Computed values

r2SCAN ΔSCF on r2SCAN+rVV10 geometries predicts that an O atom (bonded to H and C, and to Cu of the surface) of intact adsorbed EtOH on uncovered (111) face of copper (areal coverage of 1.14 per square nanometer) has a core-level O 1s binding energy (from the Fermi level, calibrated to one measured line) of 533.09 eV.
HSE06 ΔSCF on r2SCAN+rVV10 geometries gives a surface O atom (bonded to H and 2 Al, and to Zr of the adsorbate; donating 2 H bonds to O; level with the adsorbate-free surface's top heavy atom; one of 3 alike) beside intact adsorbed ZrCl4 on hydroxylated α-Al2O3(0001), with 15.3 bridging OH per nm² (coverage 0.73 per nm²) (remark: its lab check passed, but had no case like this) a core-level O 1s binding energy (from the vacuum level of the adsorbate-free surface, calibrated to one measured line) of 536.04 eV and a core-level O 1s binding-energy shift (relative to the substrate's own line) of 1.88 eV.
PBEsol ΔSCF on r2SCAN+rVV10 geometries predicts that an O atom (in ClMoO2; bonded to Mo) of the adsorbed product of the step MoO2Cl2 → MoO2Cl* + Cl* on uncovered (111) face of palladium (areal coverage of 0.95 per square nanometer) (remark: its lab check passed, but had no case like this; the product may have lower forms) has a core-level O 1s binding energy (from the Fermi level, calibrated to one measured line) of 529.66 eV.
RPBE ΔSCF on r2SCAN+rVV10 geometries gives an O atom (in C10H9Co2O4; bonded to C, and to Ru of the surface) of reacted dicobalt hexacarbonyl tert-butylacetylene (split into C10H9Co2O4 (on Al and Ru), 2 × CO (on Ru) and H (on Ru)) on pristine RuAl(110) (areal coverage of 1.00 per square nanometer) (remark: its lab check passed, but had no case like this; other products may be lower) a core-level O 1s binding energy (from the Fermi level, calibrated to one measured line) of 530.93 eV.
r2SCAN ΔSCF on r2SCAN+rVV10 geometries gives a surface O atom (bonded to Ga and In, and to Zn of the adsorbate; 2.2 Å below the adsorbate-free surface's top heavy atom) beside intact adsorbed ZnCl2 on amorphous InGaZnO4 surface at a coverage of 6.9 OH per nm² (areal coverage of 0.86 per square nanometer) (remark: its lab check passed, but had no case like this; one small patch, and a learned potential made the glass; the surface is metastable, as it has a lower form; a bond of the surface opens) a core-level O 1s binding energy (from the vacuum level of the adsorbate-free surface, calibrated to one measured line) of 535.20 eV, a core-level O 1s binding-energy shift (relative to the substrate's own line) of 0.65 eV, an initial-state part of the O 1s shift (relative to the substrate's own line) of 0.40 eV and a final-state (screening) part of the O 1s shift (relative to the substrate's own line) of 0.25 eV.
r2SCAN ΔSCF on r2SCAN+rVV10 geometries predicts that a surface O atom (bonded to Si, and to Hf of the adsorbate; 0.3 Å below the adsorbate-free surface's top heavy atom; one of 2 alike) beside the adsorbed product of the step O-H* + O-Hf(OH)3* → (O)2Hf(OH)2* + H2O (earlier: HfCl4 binds at O-H and loses Cl as HCl, then H2O replaces the grafted group's Cl with OH, releasing HCl (three times)) on amorphous SiO2 with 4.1 OH per nm² (coverage 0.69 per nm²) (remark: its lab check passed, but had no case like this; one small patch, and a learned potential made the glass; the surface is metastable, as it has a lower form; the product may have lower forms) has a core-level O 1s binding energy (from the vacuum level of the adsorbate-free surface, calibrated to one measured line) of 537.18 eV, a core-level O 1s binding-energy shift (relative to the substrate's own line) of -1.03 eV, an initial-state part of the O 1s shift (relative to the substrate's own line) of -0.67 eV and a final-state (screening) part of the O 1s shift (relative to the substrate's own line) of -0.36 eV.
PBEsol ΔSCF on r2SCAN+rVV10 geometries gives an O atom (bonded to H and C, and to Ti of the surface; donating an H bond to N) of intact adsorbed iPrOH on bare TiN(100) (coverage 0.86 per nm²) (remark: its lab check passed, but had no case like this; the hole is probably overscreened in this small cell) a core-level O 1s binding energy (from the Fermi level, calibrated to one measured line) of 534.06 eV.
LAK ΔSCF on r2SCAN geometries predicts that an O atom (bonded to 3 Hf at 2.15 to 2.20 Å and 1 Ru at 2.17 Å; 2.2 Å into the amorphous HfO2 from the electrode's outer plane) in a stack of amorphous HfO2 between Ru(0001) electrodes (remark: atoms' shifts narrowly missed their lab check; one small model of the interface; the stack has a lower, rebuilt form; the oxide's binding energies are probably too high) has a core-level O 1s binding energy (from the Fermi level, calibrated to one measured line) of 530.16 eV.
PBEsol ΔSCF on r2SCAN+rVV10 geometries gives an O atom (in C2H5O; bonded to C, and to 3 Ru of the surface) of reacted MeCHO (turned into C2H5O (with H from the slab, on Ru)) on Ru(0001) surface with a monolayer of hydrogen adsorbed at fcc hollow sites (areal coverage of 0.99 per square nanometer) (remark: other products may be lower) a core-level O 1s binding energy (from the Fermi level, calibrated to one measured line) of 531.56 eV.
PBEsol ΔSCF on r2SCAN+rVV10 geometries gives an O atom (in CH3O; bonded to C, and to 3 Mo of the surface) of reacted SiMe3(OMe) (split into C3H9Si (on O) and CH3O (on Mo)) on (110) surface of molybdenum with a 2×1 superstructure of oxygen in threefold hollows at half-monolayer coverage (areal coverage of 0.89 per square nanometer) (remark: its lab check passed, but had no case like this; other products may be lower) a core-level O 1s binding energy (from the Fermi level, calibrated to one measured line) of 532.31 eV.
PBEsol ΔSCF on r2SCAN+rVV10 geometries gives a surface O atom (bonded to H and Hf, and to Zr of the adsorbate; level with the adsorbate-free surface's top heavy atom) beside intact adsorbed Zr(NMe2)4 on hydroxylated (-111) face of monoclinic-phase HfO2 bearing 2.3 terminal and 2.3 bridging OH groups per square nanometer (areal coverage of 0.76 per square nanometer) (remark: its lab check passed, but had no case like this; at best metastable, as a reacted form is lower) a core-level O 1s binding energy (from the vacuum level of the adsorbate-free surface, calibrated to one measured line) of 536.88 eV and a core-level O 1s binding-energy shift (relative to the substrate's own line) of 1.53 eV.
PBEsol ΔSCF on r2SCAN+rVV10 geometries predicts that a surface O atom (bonded to 2 Ga, and to C of the adsorbate; 0.1 Å above the adsorbate-free surface's top heavy atom) beside reacted hexafluoroacetylacetone (enol) (split into C5HF6O2 (on Ga and O) and H (on O)) on pristine β-Ga2O3(010) (areal coverage of 0.73 per square nanometer) (remark: its lab check passed, but had no case like this; the surface is metastable, as it has a lower form; other products may be lower) has a core-level O 1s binding energy (from the vacuum level of the adsorbate-free surface, calibrated to one measured line) of 537.35 eV and a core-level O 1s binding-energy shift (relative to the substrate's own line) of 0.92 eV.
r2SCAN ΔSCF predicts that an O atom (bonded to 1 Nb at 1.94 Å and 2 Hf at 2.05 to 2.24 Å; bonded to the added Nb; 4.3 Å into the monoclinic HfO2(010) from the electrode's outer plane) at Nb on Hf's site (2.9 Å into the monoclinic HfO2(010) from the electrode's outer plane) in a stack of TiN(001)/m-HfO2(010)/TiN(001) stack with 3.7 extra O atoms per nm² (remark: atoms' shifts narrowly missed their lab check; one small model of the interface; the oxide's binding energies are probably too high) has a core-level O 1s binding energy (from the Fermi level, calibrated to one measured line) of 530.56 eV.
PBEsol ΔSCF on r2SCAN+rVV10 geometries predicts that an O atom (in Cl2HOTi; bonded to H and Ti, and to Ti of the surface) of the adsorbed product of the step O-TiCl3* + H2O → O-TiCl2(OH)* + HCl (earlier: TiCl4 binds at O-H and loses Cl as HCl) on hydroxylated anatase TiO2(001), with 4.7 terminal OH per nm² (coverage 0.78 per nm²) (remark: its lab check passed, but had no case like this; the real surface's full reconstruction is left out; the product may have lower forms) has a core-level O 1s binding energy (from the vacuum level of the adsorbate-free surface, calibrated to one measured line) of 537.54 eV and a core-level O 1s binding-energy shift (relative to the substrate's own line) of 1.85 eV.
HSE06 ΔSCF on r2SCAN+rVV10 geometries predicts that a surface O atom (bonded to 3 Y, and to Si of the adsorbate; level with the adsorbate-free surface's top heavy atom) beside the adsorbed product of the step O-H* + SiMe3(NMe2) → O-SiMe3* + HNMe2 on hydroxylated bixbyite Y2O3(111), with 3.1 bridging OH per nm² (coverage 0.52 per nm²) (remark: its lab check passed, but had no case like this; the product may have lower forms) has a core-level O 1s binding energy (from the vacuum level of the adsorbate-free surface, calibrated to one measured line) of 534.39 eV and a core-level O 1s binding-energy shift (relative to the substrate's own line) of 1.58 eV.
PBEsol ΔSCF on r2SCAN+rVV10 geometries gives an O atom (in CHO2; bonded to C) of reacted HCOOH (split into CHO2 (on Si) and H (on Si)) on bare (100)-oriented silicon surface with asymmetric dimers in a primitive (2×2) pattern (areal coverage of 0.85 per square nanometer) (remark: other products may be lower; less sure, as electrons probably drifted into a level that the hole pulls down) a core-level O 1s binding energy (from the vacuum level of the adsorbate-free surface, calibrated to one measured line) of 536.88 eV.
PBEsol ΔSCF on r2SCAN+rVV10 geometries gives a surface O atom (bonded to Zr, and to Hf of the adsorbate; accepting an H bond from O; 0.4 Å above the adsorbate-free surface's top heavy atom) beside the adsorbed product of the step O-H* + Hf(NEtMe)4 → O-Hf(NEtMe)3* + HNEtMe on hydroxylated monoclinic ZrO2(-111), with 4.5 bridging OH per nm² (coverage 0.75 per nm²) (remark: its lab check passed, but had no case like this; the product may have lower forms) a core-level O 1s binding energy (from the vacuum level of the adsorbate-free surface, calibrated to one measured line) of 534.58 eV and a core-level O 1s binding-energy shift (relative to the substrate's own line) of -0.25 eV.
r2SCAN ΔSCF gives an O atom (bonded to 2 Hf at 2.06 to 2.21 Å and 2 Zr at 2.22 to 2.66 Å; 2.1 Å from the defect's centre; 4.0 Å into the orthorhombic Hf0.5Zr0.5O2 from the electrode's outer plane that the polarization points away from) at an O vacancy (3.9 Å into the orthorhombic Hf0.5Zr0.5O2 from the electrode's outer plane that the polarization points away from) in a stack of W(001)/orthorhombic Hf0.5Zr0.5O2/W(001) stack with 6.0 extra O atoms per nm² (remark: atoms' shifts narrowly missed their lab check; one small model of the interface; the stack has a lower, rebuilt form; includes a wider rearrangement of the stack; the oxide's binding energies are probably too high) a core-level O 1s binding energy (from the Fermi level, calibrated to one measured line) of 530.88 eV.
r2SCAN ΔSCF predicts that an O atom (bonded to 2 Ta at 1.93 to 2.17 Å and 1 Ti at 2.21 Å; 2.2 Å into the amorphous Ta2O5 from the electrode's outer plane) in a stack of amorphous Ta2O5 between TiN(001) electrodes (remark: atoms' shifts narrowly missed their lab check; one small model of the interface; the oxide's binding energies are probably too high) has a core-level O 1s binding energy (from the Fermi level, calibrated to one measured line) of 531.08 eV.
r2SCAN ΔSCF on r2SCAN+rVV10 geometries predicts that a surface O atom (bonded to Zn, and to Mo of the adsorbate; 0.6 Å above the adsorbate-free surface's top heavy atom) beside the adsorbed product of the step O-H* + MoO2Cl2 → O-MoO2Cl* + HCl on hydroxylated wurtzite ZnO(0001), with 5.6 bridging OH per nm² (coverage 0.92 per nm²) (remark: its lab check passed, but had no case like this; the slab has an unscreened polarization field; the slab's own field lowers the top's lines by roughly 0.2 eV against the substrate's; the product may have lower forms) has a core-level O 1s binding energy (from the vacuum level of the adsorbate-free surface, calibrated to one measured line) of 533.64 eV, a core-level O 1s binding-energy shift (relative to the substrate's own line) of 0.37 eV and an initial-state part of the O 1s shift (relative to the substrate's own line) of 0.40 eV.
r2SCAN ΔSCF on r2SCAN+rVV10 geometries gives an O atom (in C5O5W; bonded to C; one of 4 alike) of reacted W(CO)6 (split into C5O5W (on Al and Ni) and CO (on Ni)) on pristine NiAl(110) (areal coverage of 1.08 per square nanometer) (remark: its lab check passed, but had no case like this; other products may be lower) a core-level O 1s binding energy (from the Fermi level, calibrated to one measured line) of 532.42 eV.
r2SCAN ΔSCF on r2SCAN+rVV10 geometries predicts that an O atom (in CO; bonded to C) of reacted Co(CO)3(NO) (split into C2CoNO3 (on Co and Si) and CO (on Co)) on bare CoSi2(111), ending in a Si-Co-Si trilayer (coverage 0.91 per nm²) (remark: its lab check passed, but had no case like this; other products may be lower) has a core-level O 1s binding energy (from the Fermi level, calibrated to one measured line) of 531.96 eV.
PBEsol ΔSCF on r2SCAN+rVV10 geometries gives a surface O atom (bonded to H and Al, and to Hf of the adsorbate; donating an H bond to O; level with the adsorbate-free surface's top heavy atom) beside the adsorbed product of the step O-H* + HfCl4 → O-HfCl3* + HCl on AlN(10-10) with 1 ML of OH on Al and 1 ML of H on N (1 ML = one per top-layer atom of that element) (areal coverage of 1.08 per square nanometer) (remark: its lab check passed, but had no case like this; the surface is metastable, as it has a lower form; the product may have lower forms) a core-level O 1s binding energy (from the vacuum level of the adsorbate-free surface, calibrated to one measured line) of 537.03 eV.
PBEsol ΔSCF on r2SCAN+rVV10 geometries predicts that an O atom (in C3H5O2; bonded to C, and to Ta of the surface; one of 2 alike) of reacted EtCOOH (split into C3H5O2 (on Ta) and H (on Ta)) on bare cubic TaN(100), distorted (coverage 0.65 per nm²) (remark: its lab check passed, but had no case like this; the thin slab distorts; the surface is metastable, as it has a lower form; the slab is probably too thin, so it may be 0.4 eV off; other products may be lower) has a core-level O 1s binding energy (from the Fermi level, calibrated to one measured line) of 532.49 eV.
PBEsol ΔSCF on r2SCAN+rVV10 geometries predicts that an O atom (bonded to Mo; one of 2 alike) of intact adsorbed MoO2Cl2 on Si0.5Ge0.5(100) surface with OH bound to the Si atom and H to the Ge atom of each dimer, on alternating sides of the row (areal coverage of 0.82 per square nanometer) (remark: its lab check passed, but had no case like this; one random arrangement of the alloy; at best metastable, as a reacted form is lower; less sure, as electrons probably drifted into a level that the hole pulls down) has a core-level O 1s binding energy (from the vacuum level of the adsorbate-free surface, calibrated to one measured line) of 535.23 eV.
PBEsol ΔSCF on r2SCAN+rVV10 geometries gives an O atom (in CO; bonded to C) of reacted Co(CO)3(NO) (split into C2CoNO3 (on Rh) and CO (on Rh)) on bare Rh(111) (coverage 1.01 per nm²) (remark: its lab check passed, but had no case like this; other products may be lower) a core-level O 1s binding energy (from the Fermi level, calibrated to one measured line) of 530.43 eV.
PBEsol ΔSCF on r2SCAN geometries predicts that an added O atom (bonded to 2 Ti at 1.99 to 2.00 Å and 2 Zr at 2.20 to 2.67 Å; 1.9 Å into the amorphous ZrO2 from the electrode's outer plane) at interstitial O (1.9 Å into the amorphous ZrO2 from the electrode's outer plane) in a stack of TiN(001)/a-ZrO2/TiN(001) (+5.2 O/nm²) (remark: atoms' shifts narrowly missed their lab check; one small model of the interface; includes a wider rearrangement of the stack; the oxide's binding energies are probably too high) has a core-level O 1s binding energy (from the Fermi level, calibrated to one measured line) of 529.80 eV.
HSE06 ΔSCF on r2SCAN+rVV10 geometries gives an O atom (bonded to C and Ti; one of 4 alike) of gaseous tetramethoxotitanium (Ti(OMe)4) (isolated molecular species) a core-level O 1s binding energy (from the vacuum level, calibrated to one measured line) of 536.91 eV and a core-level O 1s binding-energy shift (relative to O bonded to 2 H in gaseous H2O) of -2.99 eV.
PBEsol ΔSCF on r2SCAN+rVV10 geometries gives hydroxylated tetragonal SrTiO3(001), SrO-ended, with 3.3 OH that bridge two Sr and 3.3 lattice OH per nm² (remark: its lab check passed, but had no case like this; the real surface's full reconstruction is left out; the surface is metastable, as it has a lower form) a core-level O 1s binding energy (interior line, about 5 Å deep, from the vacuum level, calibrated to one measured line) of 532.71 eV.